First-principles data

r2SCAN run on RuTi (space group Pm-3m), vacancy-assisted Si migration, substitutional on the Ru site, paired with V_Ru (remark: not checked against measurements; a structure wasn't relaxed in its final electronic state) finished: Eb(solute–vacancy), with Eb > 0 for attraction = 0.30 eV
r2SCAN run on OsAl (space group Pm-3m), In migration by the vacancy mechanism, on Al's site, paired with a vacancy of Al (remark: not checked against measurements; in the lowest pair an atom of Os has filled the Al vacancy and left its own site empty) finished: Eb(solute–vacancy), with Eb > 0 for attraction = 0.66 eV
optB86b-vdW on r²SCAN geometries run on ScAl (space group Pm-3m), vacancy-assisted Ta migration, substitutional on the Sc site, paired with V_Sc (remark: not checked against measurements) finished: Eb(solute–vacancy), with Eb > 0 for attraction = 0.18 eV
r2SCAN run on RuSi (space group Pm-3m), vacancy-assisted Au migration, substitutional on the Ru site, paired with V_Ru (remark: not checked against measurements; may not be converged with the cell's size) finished: Eb(solute–vacancy), with Eb > 0 for attraction = 0.61 eV